{"formula": "freestanding (101)-oriented HfO2 thin film 8 cation layers thick, cut from the ferroelectric orthorhombic Pca2_1 phase", "case": "polar c axis, 1 O adsorbed as peroxide per 36 Å² cell on each surface", "xc": "r²SCAN+rVV10", "remark": "not checked against measurements; includes the effect of the field from its faces' net charge; it may have no barrier to the lower form; only metastable", "excess stress per face along the cell's 5.01 Å edge (positive if tensile) [N/m]": -3.65, "excess stress per face perpendicular to the cell's 5.01 Å edge (positive if tensile) [N/m]": 3.48, "magnitude of the shear excess stress per face along the cell's 5.01 Å edge [N/m]": 0.11}